Within PBEsol, rhombohedral KBe₂BO₃F₂ (space group R32) (relaxed from C2) is found to have a static permittivity of 6.